DFT results

According to PET-OMAD-S (machine-learned potential), Ni₃N₄ [Fd3̄m, No. 227] has a lowest optical phonon at the zone centre (negative if imaginary) of 200.0 cm⁻¹.
According to PET-MAD-S 1.6 (machine-learned potential), Ge2BiSb3S8 [C222] has a lowest optical phonon at the zone centre (negative if imaginary) of -198.1 cm⁻¹.
At the PET-OMat-S (machine-learned potential) level, Sn₂Si₄CGe₅ [P3m1, No. 156] shows a lowest optical phonon at the zone centre (negative if imaginary) of 32.72 cm⁻¹.
According to PET-OMat-S (machine-learned potential), Pt₂NCl [P4̄m2, No. 115] has a lowest optical phonon at the zone centre (negative if imaginary) of 100.1 cm⁻¹.
At the PBEsol level, AlVSe₄ [I4̄, No. 82] shows a lowest optical phonon at the zone centre (negative if imaginary) of 53.68 cm⁻¹.
According to GFN1-xTB (tight binding), ordered Si₀.₅Sn₀.₅ [P6₃mc, No. 186] (-0.5% isotropic strain within the (0001) plane) has a lowest optical phonon at the zone centre (negative if imaginary) of 24.51 cm⁻¹.
According to REBO (force field), a two-dimensional crystal of MoS₂ (molybdenum disulphide) (uniaxial Δa/a0 = +0.75%, with a the shortest lattice vector) has a lowest optical phonon at the zone centre (negative if imaginary) of 282.2 cm⁻¹.
At the PBEsol level, KBaF₃ [Pm3̄m, No. 221] shows a lowest optical phonon at the zone centre (negative if imaginary) of -168.3 cm⁻¹, a mean electronic relative permittivity of 2.410, a long-wavelength refractive index (mean over directions) of 1.552 and a birefringence (extraordinary less ordinary index) of 0.000.
At the MACE-MPA-0 (machine-learned potential) level, CrN (chromium nitride) [P6̄m2, No. 187] shows a lowest optical phonon at the zone centre (negative if imaginary) of 306.7 cm⁻¹.
At the PBEsol level, TiSiC₂ [P3m1, No. 156] (-0.75% isotropic strain within the (0001) plane) shows a lowest optical phonon at the zone centre (negative if imaginary) of 194.9 cm⁻¹.
At the PET-MAD-S 1.6 (machine-learned potential) level, InGa₅AlSb₇ [R3m, No. 160] shows a lowest optical phonon at the zone centre (negative if imaginary) of 24.61 cm⁻¹.
At the rev-vdW-DF2 level, SiC (silicon carbide) [P6̄m2, No. 187] (uniaxial strain ε = +2% along [11̄00]) shows a lowest optical phonon at the zone centre (negative if imaginary) of 60.36 cm⁻¹.
According to PBE, CaS₂ (calcium disulfide) [I4/mmm, No. 139] has a lowest optical phonon at the zone centre (negative if imaginary) of 73.24 cm⁻¹.
According to PET-MAD-S 1.6 (machine-learned potential), rutile tungsten dioxide has a lowest optical phonon at the zone centre (negative if imaginary) of 142.1 cm⁻¹.
According to PET-OMat-S (machine-learned potential), CrHfN2 [P4/mmm] has a lowest optical phonon at the zone centre (negative if imaginary) of 115.8 cm⁻¹.
According to PBEsol, ordered In₀.₅Al₀.₅Sb [P4̄m2, No. 115] has a lowest optical phonon at the zone centre (negative if imaginary) of 47.11 cm⁻¹.
According to PBE, brookite titanium dioxide [Pbca, No. 61] has a lowest optical phonon at the zone centre (negative if imaginary) of 102.9 cm⁻¹.
According to PET-OMat-S (machine-learned potential), Al₂NP [P3m1, No. 156] (at 5 gigapascals) has a lowest optical phonon at the zone centre (negative if imaginary) of 152.7 cm⁻¹.
At the MACE-MPA-0 (machine-learned potential) level, Mg₃SiSe [P3m1, No. 156] shows a lowest optical phonon at the zone centre (negative if imaginary) of 57.99 cm⁻¹.
At the MACE-MPA-0 (machine-learned potential) level, Fe₃Co₄Pt₅ [Pmmm, No. 47] shows a lowest optical phonon at the zone centre (negative if imaginary) of 71.19 cm⁻¹.
According to PET-MAD-S 1.6 (machine-learned potential), ordered In₀.₃₇₅Al₀.₆₂₅Sb [P3m1, No. 156] has a lowest optical phonon at the zone centre (negative if imaginary) of 20.87 cm⁻¹.
According to Stillinger-Weber (force field), a sheet of WMoS2Se2 (+0.8% biaxial strain in its plane) has a lowest optical phonon at the zone centre (negative if imaginary) of 74.60 cm⁻¹.
According to r2SCAN, InAlO₃ [P6₃/mmc, No. 194] (-1% isotropic strain within the (101̄0) plane) has a lowest optical phonon at the zone centre (negative if imaginary) of 97.03 cm⁻¹.
According to MACE-MPA-0 (machine-learned potential), Zr₄CN₃ [Pmmm, No. 47] has a lowest optical phonon at the zone centre (negative if imaginary) of 129.7 cm⁻¹.